Computed values

- trigonal GaB₂Sb₃ (P3m1, No. 156): r2SCAN meta-GGA electronic density of states near the Fermi level (within about 0.2 eV) 0.079 states/eV per atom